Computed values

A Zn atom (bonded to 5 O; to 4 O without the defect; 2.45 Å from the defect) at interstitial H (charge -1; as a hydroxyl; nearest metals Zn at 2.4 Å, Zn at 2.5 Å, Zn at 2.5 Å, Ga at 2.7 Å and In at 2.8 Å) in amorphous multicomponent oxide with In, Ga and Zn cations in a mole ratio of 5:1:6 was studied in r2SCAN (remark: such values missed their lab check; a learned potential made the glass; it may ionize in a larger cell; metals trap two of the electrons, and in HSE06 such forms are almost never as stable as charge +1; includes a lasting rearrangement of the glass), where its quadrupole coupling C_Q of ⁶⁷Zn equals 6.2 MHz and its field-gradient asymmetry η equals 0.50. Within r²SCAN+rVV10//rev-vdW-DF2, the reaction cyclo[CH(SiCl3)CHCHCHCH]* → cyclo[CH(SiCl2)CHCHCHCH]* + Cl* on Si-terminated TiSi(210) (axes b < c < a) (remark: not checked against measurements) is found to have a reaction energy (each species adsorbed separately) of -1.49 eV. Within HSE06-D3(BJ)//r²SCAN+rVV10, an inhibitor layer of butanethiol (bound by BuSH + OH* → C4H9S* + H2O) on hydroxylated (-111) surface of monoclinic ZrO2, with 4.5 bridging OH groups per nm² (lateral cell area: 1.33 nm²) (remark: r2SCAN+rVV10 missed its lab check on layers' densities and losses) is found to have a saturation coverage (until sites run out or further molecules gain over 0.6 eV less than the first) of 3.0 molecules per nm². SiClN(C(CH3)(NCH3))(CH3) adsorbed on Ru/Si-terminated CsCl-type RuSi(110) was studied in rev-vdW-DF2, where its net Bader charge on the adsorbate equals -0.07 e, its work function change on adsorption (one adsorbate per 0.97 nm²) equals -1.31 eV and its highest harmonic wavenumber of the adsorbate equals 3090 cm-1. O-deficient site (V_O) with added H close to the a-Al2O3/a-SiO2 interface (z = 1.2 Å into amorphous Al2O3, with z = 0 at interface 1) was studied in HISS (remark: one site in one model; the passivant doesn't stay bonded at the defect; includes a wider rearrangement of the stack; the same calculation in HSE06 missed its lab check), where its transition level above valence band of amorphous Al2O3 (+3/+1) equals 2.82 eV. The initial uptake of HfCl4 after the inhibitor iodoethane (100 Pa; a layer with a one-molecule gap in each cell wherever it stays) on bare W(110) vs. amorphous Si3N4 (4.3 nm⁻² NH2, 4.3 nm⁻² NH) (precursor partial pressure 10 Pa) was studied in transition-state theory on r²SCAN+rVV10 (no better than guessing on published processes) (remark: this method missed its lab check on sticking probabilities; first steps on ideal surfaces, not a film's selectivity; one patch of a glass that a learned potential made; the slab has a lower form; this approach missed its lab check on selectivity; uptake on Si3N4 may be too high; uptake on W(110) may be too high), where its log10 of the uptake rate on W(110) over that on Si3N4 (150 °C) equals 0.0, its log10 of the uptake rate on W(110) over that on Si3N4 (250 °C) equals 0.0 and its log10 of the uptake rate on W(110) over that on Si3N4 (350 °C) equals -0.3. CCCHO* → HCO* + C2* on Mo(110) was studied in optB88-vdW//rev-vdW-DF2 (remark: the same calculation in rev-vdW-DF2 missed its lab check), where its activation barrier from the adsorbed reactant equals 0.89 eV. Within r2SCAN, polar orthorhombic (Pca21) HfO2 with V on 3.12% of the cation sites and N on 1.56% of the anion sites (stress-free, one quasi-random Hf31VO63N cell, single domain, axis 1 the long one and 3 along the polarization as counted from fluorite) (remark: not checked against measurements) is found to have a piezoelectric constant d33 of -1.5 pm/V, a piezoelectric constant d31 of -5.9 pm/V, a piezoelectric constant d32 of -1.9 pm/V, a piezoelectric constant d15 of -5.1 pm/V, a piezoelectric constant d24 of 6.4 pm/V and a piezoelectric constant d33,f of a clamped film (along c) of -3.54 pm/V. Within r²SCAN + harmonic transition-state theory, a near-interface Si dangling bond with three O back-bonds at SiO2/Si-strained Si0.75Ge0.25(001) (3.6 Å into the amorphous SiO2 from interface 2, total charge 0, reaction: Si-H + H2O → Si-OH + H2) (remark: one path at one site in one model; the products have a lower arrangement; only H's modes are counted; no tunnelling; not checked against measurements) is found to have a kinetic isotope effect on the reverse rate, hydrogen over deuterium (at 125 °C) of 1.7 and a kinetic isotope effect on the reverse rate, hydrogen over deuterium (at 400 °C) of 1.8. Within B2GP-PLYP-D3(BJ)//ωB97X-D3(BJ), the gas-phase ion-pair formation e⁻ + i-C4H10 → iPr⁺ + CH3⁻ + e⁻ (parent molecule: isobutane) (remark: not checked against measurements) is found to have a thermochemical threshold energy at 0 K of 10.96 eV. Within r²SCAN on HSE06 geometries, B on Si's site next to a vacancy of N in beta-Si3N4 in P63/m (charge +1, spin 1/2, on the N site with 3 Si at a mean 1.73 Å, about Cs symmetry, nucleus: B with 3 N at 1.47 to 1.50 Å, part of the defect, 3.67 Å from the atom with the most spin) (remark: this charge is never the stable one) is found to have a quadrupole coupling eQVzz/h of ¹¹B of 3.39 MHz and a net spin on the atom (in its Voronoi cell) of 0.014 electrons. Within rev-vdW-DF2//r²SCAN+rVV10, the reaction Si2Cl6 → Si2Cl6* (between the inhibitors) at a full inhibitor layer of (dimethylamino)trimethylsilane (bound by SiMe3(NMe2) → SiC5H14N* + ½ H2; 2.0 per nm²) on clean W(110) (lateral cell area: 1.48 nm²) (remark: not checked against measurements; the inhibitors move aside, over an unknown barrier; the top may be a constrained point on the way into the layer) is found to have a transition-state energy (relative to the separated reactants) of 0.84 eV and an activation barrier (from the adsorbed state) of 1.27 eV.